Computed values

## BiGe₃La₂Rh₄ [P4̄m2, tetragonal]
r2SCAN results
minimum Rh–Ge interatomic distance: 2.43 Å
minimum Rh–Bi interatomic distance: 2.67 Å
minimum La–Rh interatomic distance: 3.27 Å

## BiCs₃La₂Te₆ [C2/m, monoclinic]
r2SCAN+rVV10 results
minimum Bi–Te interatomic distance: 3.18 Å
minimum La–Te interatomic distance: 3.24 Å
minimum Cs–Te interatomic distance: 3.79 Å

## Br₁₂HgMn₅ [C2/m, monoclinic]
r2SCAN+U+rVV10 results
minimum Mn–Br interatomic distance: 2.70 Å
minimum Hg–Br interatomic distance: 2.81 Å

## Ca₂HfN₄Nb [P2/m, monoclinic]
r2SCAN results
minimum Nb–N interatomic distance: 2.17 Å
minimum Hf–N interatomic distance: 2.22 Å
minimum Ca–N interatomic distance: 2.43 Å

## LaPtAl11 [C2/m]
r2SCAN results
minimum Al–Al interatomic distance: 2.60 Å
minimum Pt–Al interatomic distance: 2.60 Å
minimum La–Al interatomic distance: 3.32 Å

## YW2Fe10 [Immm]
r2SCAN results
minimum Fe–Fe interatomic distance: 2.40 Å
minimum W–W interatomic distance: 2.46 Å
minimum Y–Fe interatomic distance: 3.00 Å

## CaGaLaMg [F4̄3m, cubic]
r2SCAN results
minimum Ca–Ga interatomic distance: 3.31 Å
minimum Ca–Mg interatomic distance: 3.31 Å
minimum La–Mg interatomic distance: 3.31 Å

## RbAu(SO4)2 [C2/m]
r2SCAN results
minimum S–O interatomic distance: 1.44 Å
minimum Au–O interatomic distance: 2.01 Å
minimum Rb–O interatomic distance: 2.91 Å

## Ga₄Ru₂Zr₃ [C2/m, monoclinic]
r2SCAN results
minimum Ru–Ga interatomic distance: 2.45 Å
minimum Zr–Ru interatomic distance: 2.79 Å
minimum Zr–Ga interatomic distance: 2.85 Å

## Br₈K₂Th [C2/m, monoclinic]
r2SCAN+rVV10 results
minimum Br–Br interatomic distance: 2.41 Å
minimum Th–Br interatomic distance: 2.84 Å
minimum K–Br interatomic distance: 3.23 Å

## Rb2AuH3 [C2/c]
r2SCAN results
minimum Au–H interatomic distance: 1.67 Å
minimum Rb–H interatomic distance: 2.84 Å

## In₃Ir₂Mg₃ [P6̄2m, hexagonal]
r2SCAN results
minimum Mg–Ir interatomic distance: 2.75 Å
minimum Ir–In interatomic distance: 2.83 Å